Calculated properties

Ba3N [#162] was studied in DFT-LDA, where its D(E) averaged from about 0.4 eV below to about 0.4 eV above E_F equals 0.661 states/eV per atom.

LiHg3 [#194] (+1.2% biaxial strain in the (0001) plane) was studied in DFT (PBEsol), where its D(E) averaged from about 0.4 eV below to about 0.4 eV above E_F equals 0.283 states/eV per atom.

Within DFT (PBEsol), a neutral Co vacancy in IrCoAl2 [P4/mmm] (32-atom cell) is found to have a D(E) averaged from about 0.4 eV below to about 0.4 eV above E_F of 0.298 states/eV per atom, a spin polarization near the Fermi level of 0.34 %, a total magnetization of the cell of 0.342 Bohr magnetons and a largest atomic spin magnetic moment of 0.102 Bohr magnetons.

Cl_{C} (next to 1 Nb, 4 Ta and 1 Ti) in Ta2Nb3TiC6 [#6] (16.7% Cl substitution) was studied in revPBE, where its D(E) averaged from about 0.4 eV below to about 0.4 eV above E_F equals 0.433 states/eV per atom.

Neutral Ge_{i} in SnSi5Ge5C [#6] (24-atom supercell) was studied in DFT (r2SCAN), where its D(E) averaged from about 0.4 eV below to about 0.4 eV above E_F equals 0.093 states/eV per atom.

Zn_{Ni} (next to 4 Co, 4 Mn and 4 Ni) in Mn2Co3Ni3 [#115] (16.7% Zn substitution) was studied in DFT (PBE), where its D(E) averaged from about 0.4 eV below to about 0.4 eV above E_F equals 1.224 states/eV per atom and its largest atomic spin magnetic moment equals 3.010 Bohr magnetons.

A two-dimensional structure of NbSn2Se6 was studied in PBE+rVV10L, where its D(E) averaged from about 0.4 eV below to about 0.4 eV above E_F equals 0.315 states/eV per atom.

Neutral Y_{Al} (14-fold site) in YCu4Al8 [#71] (26-atom supercell) was studied in DFT (PBE), where its D(E) averaged from about 0.4 eV below to about 0.4 eV above E_F equals 0.323 states/eV per atom.